Crystal  Symmetry  Case  Functional  Result
cubic Ge₃N₄  I4̄3d, no. 220  -  LDA  atomic volume 10.9 Å3/atom
orthorhombic CdGa₂Bi₂  Cmmm, no. 65  -  r2SCAN+D3(BJ)  atomic volume 26.1 Å3/atom
trigonal Nb₂Pt₃SSe₉  P3m1, no. 156  on the lattice of V2Pt3SSe9  rVV10  theoretical energy band gap 0.00 eV
tetragonal Fe₃Co₂Ni  P4/mmm, no. 123  -3.6% biaxial strain in the (001) plane  PET-OMat-S (machine-learned potential)  strain energy 2.996 meV atom⁻¹; half-trace of the in-plane stress tensor (compression negative) -0.125 GPa